Within r²SCAN, an O atom (bonded to 1 In and 2 Ga; 3.22 Å from the defect) at an O vacancy holding one H (charge -1; as H on metal; the missing O was bonded to 1 In, 1 Ga and 1 Zn; nearest metals Ga at 1.5 Å, In at 1.8 Å, Zn at 2.3 Å, In at 3.4 Å and Ga at 3.6 Å) in amorphous In-Ga-Zn-O (In:Ga:Zn = 1:4:1) (remark: such values missed their lab check; a learned potential made the glass; metals trap two of the electrons, and in HSE06 such forms are almost never as stable as charge +1) is found to have an oxygen-17 quadrupolar coupling C_Q of 6.33 MHz and a ηQ of 0.22.

Co(CO)₃(NO)(ads) → Co(CO)₂(NO)(ads) + CO(ads) on the Si-terminated (111) surface of CoSi₂ at a CO precoverage of 3.6 nm⁻² (1.12 nm² of surface per periodic cell) was studied in harmonic transition-state theory on rev-vdW-DF2 (remark: this method missed its lab check on clean surfaces' barriers; any barrier to entering the layer is left out; may be too fast, as any rise to the separated fragments isn't counted), where its log₁₀ of the reaction probability per gas-surface collision at 300 °C, without blocking by the layer equals -5.1.

Within HSE06 on r2SCAN+rVV10 geometries, the P21/c monoclinic phase of HfO₂ with Sn dopants occupying 6.25% of cation sites (in-plane lattice fixed to the polar phase's (001) plane at 0% biaxial strain, most stable orientation of this phase, one Hf₃₀Sn₂O₆₄ special quasirandom structure) (remark: not checked against measurements) is found to have a ΔE_HOMO relative to the polar Pca2_1 film, aligned at the anions of -0.04 eV and an E_CBM − E_CBM(polar Pca21 film), aligned at the anions of -0.15 eV.

The v_O–P_Si complex in zircon (ZrSiO₄) (charge 0, spin 1/2, about Cs symmetry, nucleus: O with 1 Si at 1.63 Å and 2 Zr at 2.16 to 2.19 Å, 2.16 Å from the atom with the most spin) was studied in DD-PBE0 on HSE06 geometries, where its isotropic hyperfine parameter a for ¹⁷O equals 7.67 MHz, its A_dip(¹⁷O) (A∥ = A_iso + 2A_dip) equals -1.58 MHz, its CQ(¹⁷O) equals -2.98 MHz and its Voronoi atomic spin population ρ equals 0.061 electrons.

Within RPBE//rev-vdW-DF2, CH3O adsorbed on Ru(0001) precovered with 5.9 C2H5 per nm² (1.02 nm² cell) (remark: the same calculation in rev-vdW-DF2 missed its lab check on clean surfaces) is found to have a formation energy referenced to gas-phase CH₄, H₂O and H₂ of 2.33 eV and an adsorption energy relative to that on the clean surface (positive = destabilized) of 1.15 eV.

Within HSE06, the Hᵢ–Sr_La complex in A-type lanthana (charge -1, spin 1/2, about Cs symmetry, nucleus: La with 7 O at 2.32 to 2.77 Å, 4.78 Å from the atom with the most spin, mean of 2 alike) (remark: this charge is never the stable one) is found to have a Voronoi atomic spin population ρ of 0.004 electrons, a p contribution to the site's PAW-sphere spin magnetisation of 0.001 electrons, an integrated d spin density inside the atomic PAW sphere of 0.001 electrons and an atomic f spin population ρf (PAW sphere) of 0.001 electrons.

The reaction Zn* + 2 F* + 2 CH3OH(g) → Zn(OCH3)2(g) + 2 HF(g) at the added Zn atom (originally bonded to 5 F) on ZnF₂(110) with a single ZnF₂ unit added (simulation cell with a 1.65 nm² cross-section parallel to the surface) was studied in ωB97M-V//r2SCAN+rVV10 (remark: r2SCAN+rVV10 missed its lab check on which materials etch), where its overall reaction energy per atom removed equals 3.23 eV.

Within RPBE, Zn→Ni substitution (Zn in place of Ni) at the Σ3 (111)[1-10] symmetric tilt GB in CsCl-structure NiAl (1 solute atom per 0.57 nm²) (remark: not checked against measurements) is found to have a solute binding energy at the most stable site relative to a substitutional site in bulk NiAl, negative if bound of -0.48 eV.

The reaction SiH2Cl* + H* → SiH2* + HCl(g) (elimination from an adsorbed fragment; the group's Cl leaves with the other site's H) at two neighbouring atoms of a step's edge (Si-SiH2Cl and Si-H) on otherwise H-covered Si(001)-2×1 with unrebonded SB steps (4.73 nm² cell) was studied in HSE06-D3(BJ)//r2SCAN+rVV10 (remark: not checked against measurements; a lower path may exist; the path ends above the lowest product, and the step's own rise may be far lower; the path's product lies well above the lowest), where its overall kinetic barrier for reaction and desorption (largest cumulative climb between any state and a later one) equals 3.33 eV.

The Sn_Hf–C_O complex in monoclinic hafnia (3-fold Hf-coordinated O site, mean distance 2.08 Å, total magnetic moment 1 μB for q = +1 and 2 μB for q = 0) was studied in HISS (remark: one charge is never the lowest (negative U); the spin is unsure; one vibration describes it poorly; from an extrapolated curve; such values missed their lab check), where its HR factor, q = 0, starting at the q = +1 geometry equals 120.

an O vacancy near the interface of Al2O3 on As-terminated In0.5Ga0.5As(001) (5.2 Å into the amorphous Al2O3 from interface 1, the upper As-terminated (001) face of In0.5Ga0.5As against Al2O3) was studied in HISS (remark: one site in one model; one charge is only metastable; the glass itself may hold the carrier; a lower structure may be missing; the same calculation in HSE06 missed its lab check), where its Et − Ev (+2/+1), In₀.₅Ga₀.₅As equals 1.17 eV and its Et − Ev (+2/0), In₀.₅Ga₀.₅As equals 1.10 eV.

Within r2SCAN+rVV10, acetylacetone (enol) adsorbed on fluorinated bixbyite Y2O3(111), with 9.3 F per nm² (non-dissociative adsorption, θ = 0.52 nm⁻²) (remark: not checked against measurements; one of several forms of this termination; at best metastable, as a reacted form is lower in r2SCAN+rVV10) is found to have an adsorption energy (negative if bound) of -1.31 eV.

An O atom (bonded to 1 In, 1 Ga and 2 Zn; 3.86 Å from the defect) at interstitial H (charge +1; as a hydroxyl; nearest metals Ga at 2.3 Å, Zn at 2.4 Å, Zn at 2.5 Å, Zn at 2.7 Å and Ga at 2.9 Å) in amorphous In-Ga-Zn-O (In:Ga:Zn = 1:3:2) was studied in r²SCAN (remark: such values missed their lab check; a learned potential made the glass; includes a lasting rearrangement of the glass; the sign means little, as η is near 1), where its oxygen-17 quadrupolar coupling C_Q equals -2.44 MHz and its ηQ equals 0.94.

Within rev-vdW-DF2, the elementary step RhCl(CO)₂* → RhCl(CO)* + CO* on Rh(111) at an Zn precoverage of 15.9 nm⁻² (1.01 nm² of surface per periodic cell) (remark: this method missed its lab check on clean surfaces' barriers) is found to have a transition-state energy referenced to the vapour-phase reactant of -1.23 eV and a transition-state energy relative to that on the clean surface, both referenced to the gas phase of 2.05 eV.

An O atom (bonded to 1 Si at 1.69 Å and 2 Al at 1.87 to 1.88 Å; 2.8 Å from the defect's centre; 0.1 Å into the amorphous SiO2 from the interface) at an O vacancy with added 2 H (charge +2; 1.8 Å into the amorphous Al2O3 from the interface) in a stack of amorphous SiO₂ capped with amorphous Al₂O₃ was studied in PBEsol ΔSCF on HSE06 geometries (remark: atoms' shifts narrowly missed their lab check; one small model of the interface; includes a wider rearrangement of the stack; includes this model's interface dipole), where its O 1s binding energy shift relative to the average inside the defect-free amorphous Al₂O₃ equals 1.91 eV, its initial-state O 1s CLS vs. the mean line of the defect-free a-Al₂O₃ interior equals 1.76 eV and its final-state contribution to the O 1s core-level shift relative to the mean line inside defect-free amorphous Al₂O₃ equals 0.15 eV.

Within r2SCAN+rVV10, a single Zn adatom on bare GaN(10-10) (unreacted with the surface) (remark: this method missed its lab check) is found to have an adatom adsorption energy vs. free atom, sign chosen so that positive means bound of 1.20 eV.

The point defect Mnᵢ in zincblende gallium phosphide (at the energy minimum of the migration path) was studied in HSE06 (remark: not checked against measurements), where its isotropic elastic dipole in charge state +2 with the Fermi level at the VBM (positive for lattice expansion) equals 9.5 eV.

the gas-phase abstraction Cu(P(CH3)3)Cp + CH3 → Cu(P(CH2)(CH3)2)Cp + CH4 was studied in ωB97M-V//ωB97X-D3(BJ) (remark: this method missed its lab check on activation energies), where its H(TS) − H(separated reactants) at 298 K on the doublet (S = 1/2) surface equals 49.1 kJ mol⁻¹.

fluorine interstitial near the heterointerface of an amorphous HfO₂ film on amorphous InGaZn₄O₇ (d = 4.6 Å from interface 1 into a-HfO₂, bonding: 2 Hf (q = +1), 3 Hf (q = -1)) was studied in HSE06 (remark: one site in one model; a metastable level; includes a wider rearrangement of the stack; involves a charge at which the stack's own anions bond to each other; its depth differs with its charge; this method missed its lab check), where its (+1/0) charge transition level above the a-InGaZn₄O₇ VBM equals 1.63 eV, its CTL (+1/0) depth below the a-InGaZn₄O₇ CBM equals 0.84 eV, its (+1/0) charge transition level above the a-HfO₂ VBM equals 1.47 eV and its CTL (+1/0) depth below the a-HfO₂ CBM equals 4.08 eV.

Within ωB97M-V/SMD//B3LYP-D4, the transition state in the aqueous oxidation of the Si-Ge bond of SiH(GeH3)2-GeH3 (a cluster model of SiGe) by H2O2 with HCl (3 further explicit waters, etchant at 1 mol/L, its parts already together, one-step oxidation; at this point: Si-O forms, Ge-O forms, Si-Ge breaks, O-O breaks and 2 H transfers) is found to have a Si-Ge Wiberg bond order (bond to the leaving group) of 0.83, a charge of the central Si in Knizia's intrinsic atomic orbital scheme of 0.42 e, an IAO-derived partial atomic charge on the Ge being displaced of 0.21 e and a Si-O WBO (bond being formed) of 0.35.

Within HSE06-D3(BJ)//r2SCAN+rVV10 with a CCSD(T) cluster correction, the etch step (*O)3Si(NH2) + HF(g) + HF(g) → (*O)2SiF(NH2) + *OH + HF(g) (HF breaking the Si-O back bond, with a second HF as the proton's relay) on α-cristobalite SiO₂(101) with 4.9 NH₂ per 100 Å² (computational cell spanning 1.63 nm² in the surface plane) (remark: r2SCAN+rVV10 missed its lab check on barriers; a better way to the gas may need less; a higher saddle may lie on the way; the surface is metastable, as it has a lower form) is found to have an overall barrier height (greatest energy of any state above any preceding one, desorption steps included) of 1.75 eV.

the pyridine-loss channel leading to BBr₃⁻ in gas-phase DEA to BBr₃·py (py: pyridine) was studied in CCSD(T)//ωB97X-D3(BJ) (remark: not checked against measurements), where its thermochemical onset at 0 K equals 0.39 eV.

the surface reaction AlI₃(ads) → AlI₂(ads) + I(ads) on Al/Sc-terminated Al₃Sc(111) initially covered with N(CH₃)₂ at 4.3 per nm² (1.16 nm² of surface per periodic cell) was studied in rev-vdW-DF2 (remark: this method missed its lab check on clean surfaces' barriers; the layer rearranges into a higher form than its reference, and a lower one may exist; any barrier to entering the layer is left out), where its transition-state energy referenced to the vapour-phase reactant equals -0.07 eV.

Within r2SCAN+rVV10, an O atom (bonded to C; one of 3 alike) of intact adsorbed dicobalt hexacarbonyl tert-butylacetylene on bare, unpassivated (-111) surface of the monoclinic polymorph of ZrO₂ (adsorbed at an areal density of 0.75/nm²) (remark: at best metastable, as a reacted form is lower) is found to have a length of the O–C bond of 1.16 Å and a height h above the top non-H atom of the adsorbate-free slab of 1.7 Å.